| formula | space group | system | theory | remark | result |
|---|---|---|---|---|---|
| SnZnAg2S4 | I-42m | - | DFT (PBEsol) | - | shear modulus (Hill average) 18.88 GPa; Young's modulus (Hill average) 51.72 GPa; elastic constant C11 77.23 GPa; elastic constant C12 57.85 GPa; elastic constant C13 59.57 GPa; elastic constant C33 90.10 GPa |
| AlWNbTi | P4mm | at 2.5 GPa | DFT (PBEsol) | - | volume 15.9 Å³ per atom |
| CuRbSe | I4/mmm | - | r²SCAN+D3(BJ)-ATM | without LO-TO splitting | top optical phonon 331 cm⁻¹ |
| GaInAg2SeTe3 | P1 | at 2 GPa | hybrid DFT (HSE06) | - | computed smallest direct gap 1.199 eV |
| RbHgInBr6 | P312 | - | DFT (PBEsol) | - | computed band gap 2.18 eV |
| PbCuPtMg | F-43m | - | PBEsol+SOC | - | density of states within about 0.2 eV of the Fermi level 0.298 states/eV per atom; mean Fermi velocity 7.996 10⁵ m/s; elastic constant C11 94.03 GPa; elastic constant C12 103.6 GPa; elastic constant C44 33.50 GPa |
| CuPd2Sc | I4/mmm | - | hybrid DFT (HSE06) | - | computed band gap 0.00 eV |
| AuRaTeF | P4/nmm | - | hybrid DFT (HSE06) | - | computed band gap 1.27 eV |